We ran r2SCAN on rhombohedral ordered Ta0.75Nb0.25C [No. 166] and found that its formation energy is -0.73 eV per atom.
When BaAgBi [P-6m2] is calculated with r²SCAN+SOC (remark: doubtful: it includes the strain energy of another functional's geometry), the formation energy is -0.74 eV per atom.
When monoclinic LSO (Lu2SiO5) [No. 14] is calculated with optB86b-vdW (remark: doubtful: it includes the strain energy of another functional's geometry), the formation energy is -3.53 eV per atom.
When TiAgZnIn [P4mm] is calculated with r2SCAN, the formation energy is -0.14 eV per atom.
We ran r2SCAN on BaAuZnGa2 [I-4m2] and found that its formation energy is -0.49 eV per atom.
We ran HSE06 on tetragonal Fe-Pt-Pd-Ni compound Fe6PtPdNi4 [No. 99] (remark: doubtful: it includes the strain energy of another functional's geometry) and found that its formation energy is -0.22 eV per atom.
We ran r2SCAN on TiIrO4 [I41md] and found that its formation energy is -2.06 eV per atom.
We ran PET-OMat-S (machine-learned potential) on orthorhombic Nb-Mn-Fe-Al compound Nb4MnFe5Al2 [No. 38] and found that its formation energy is -0.28 eV per atom.
We ran LDA on AgSbH6 [Fm-3m] (remark: doubtful: it includes the strain energy of another functional's geometry) and found that its formation energy is 0.27 eV per atom.
We ran BLYP on trigonal Ir-Co-Cu-Al compound IrCoCu2Al6 [No. 156] (remark: doubtful: it includes the strain energy of another functional's geometry) and found that its formation energy is -0.55 eV per atom.
In experiments on WN (δ, WC-type, P-6m2), the formation enthalpy is -24.5 kJ/mol (298 K). We ran r²SCAN+SOC on WN [Pm-3m] and found that its formation energy is -0.46 eV per atom.
We ran PBEsol on rhombohedral Mg-Cu-Zn compound Mg4Cu2Zn [No. 166] and found that its formation energy is -0.02 eV per atom.